First-principles data

HSE06 gives a C_N center in orthorhombic V3AsN (#63) (1 in 6) an average DOS within approximately ±0.4 eV of the Fermi level of 0.471 states/eV per atom.
PBEsol gives Cd substituting for Mg (14-fold site) in Mg4Zn3 (P6/mmm) (1 in 24) an average DOS within approximately ±0.4 eV of the Fermi level of 0.318 states/eV per atom.
r2SCAN+rVV10 gives WAs2 (C2/m) an average DOS within approximately ±0.4 eV of the Fermi level of 0.374 states/eV per atom.
HSE06 predicts that a Ti_Au^× center in hexagonal Ti3AuN2 (#194) (48-atom cell) has an average DOS within approximately ±0.4 eV of the Fermi level of 0.409 states/eV per atom.